{"formula": "RuRh", "sg": "P4/mmm", "xc": "PBEsol+D3(BJ)-ATM", "Debye temperature ΘD from the average sound velocity [K]": 567.2}